LaMg5Y2 in I4/mmm, (100)-oriented surface, t_film = 5.3 Å | DFT-PBEsol | density of states within about 0.2 eV of the Fermi level: 1.187 states/eV per atom